KTiO2 (space group I-42d)
functional: r²SCAN+U
largest atomic magnetic moment: 0.59 μB
μ_0M_s: 0.00 T
energy gain of the FM state over the most stable alternative spin configuration: -22 meV per magnetic atom